First-principles data

According to DFT-PBEsol, Ir on Si's site in β-Si3N4 in P63/m (charge +1) (remark: its small supercell probably lowers the symmetry) has a minimum iridium–nitrogen separation r_min of 1.83 Å, an Ir–N stretching force constant for the nearest N atom of 29.7 eV/Å², a 2nd to 3rd shortest Ir–N interatomic distance of 1.93 Å, a k_stretch(Ir–N) for the 2nd–3rd closest N atoms to Ir of 18.8 eV/Å², a separation between iridium and its 4th closest neighboring nitrogen atom of 1.98 Å and an Ir–N stretching force constant for the 4th nearest N atom of 12.7 eV/Å².